| Crystal | Space group | System | Method | Result |
|---|---|---|---|---|
| Mg3ZnO4 | Pm-3m | pressure: 10 GPa | PET-OMat-S+D3(BJ) (machine-learned potential) | average lattice thermal conductivity at 300 K 34.46 W/m-K; isotropic average of the lattice thermal conductivity tensor at 300 K in the absence of isotopic disorder 36.76 W/m-K |
| InAl3N4 | P3m1 | pressure: 4 GPa | PET-OMAD-S (machine-learned potential) | average lattice thermal conductivity at 300 K 90.23 W/m-K; κph(300 K) perpendicular to the c axis 119.9 W/m-K; lattice thermal conductivity in the c direction at 300 K 30.96 W/m-K; isotropic average of the lattice thermal conductivity tensor at 300 K in the absence of isotopic disorder 90.65 W/m-K |